Calculated properties

compound & case & functional & d$_{NN}$(Si–Cd) at q = 0 [Å] \\
\hline
CdTe (cadmium(II) telluride) & silicon interstitial (Si$_{i}$) & hybrid DFT (HSE06) & 2.46 \\